DFT results

PET-OMat-S+D3(BJ) (machine-learned potential) gives cubic dicalcium stannide (space group No. 225) (uniaxial strain ∥ [001]: +2%, transverse dimensions constant) an E<sub>strained</sub> − E<sub>unstrained</sub> of 2.774 meV atom⁻¹ and a σ (uniaxial, tension positive) of 1.274 GPa. PET-OMat-S (machine-learned potential) predicts that Ge<sub>3</sub>As<sub>4</sub> (space group No. 220) has a lowest Γ-point phonon frequency excluding acoustic modes (imaginary reported as negative) of 14.87 1/cm. PET-OMat-S+D3(BJ) (machine-learned potential) predicts that SiBiSe<sub>3</sub> (space group No. 148) has a lowest Γ-point phonon frequency excluding acoustic modes (imaginary reported as negative) of 26.11 1/cm. SevenNet-l3i5 (machine-learned potential) gives calcium magnesium oxide (space group No. 129) a mean atomic volume of 13.2 Å³/atom.